First-principles data

gas-phase reaction ZrMe4 → ZrMe3 + Me; PBE0-D3(BJ); Zr-C internuclear distance to the outgoing ligand in the undissociated reactant: 2.215 Å; sum of Wiberg-Mayer bond orders to the leaving ligand: 0.90; relaxed force constant of the bond that breaks: 182 N/m; Bader charge of the leaving ligand in the reactant: -0.56 e; electronic dissociation energy to frozen fragments: 357 kJ mol⁻¹
gas-phase dissociative ionization e⁻ + Co(CO)(NO)(SMe2) → Co(CO)(NO)⁺ + Me2S + 2 e⁻; B2GP-PLYP-D3(BJ)//ωB97X-D3(BJ) (remark: not checked against measurements); reaction threshold energy from thermochemistry at 0 K: 8.55 eV